Computed values

Compound & Symmetry & System & Functional & Calculated band gap [eV] \\
\hline
MgB$_{2}$ & - & film, in (10$\bar{1}$1) orientation,, about 11 Å thick, with Al for the outermost Mg & DFT-LDA & 0.0 \\
Hf$_{4}$NbS$_{10}$ & C2/m & atomically thin sheet, 1 layer & HSE06+D3(BJ) & 0.0 \\
Ir$_{2}$CoNi & I$\bar{4}$m2 & (100) slab, 3.6 Å film & PBEsol+DMFT & 0.0 \\
ScGe & Pnma & (001) slab, 5.4 Å film & WC & 0.0 \\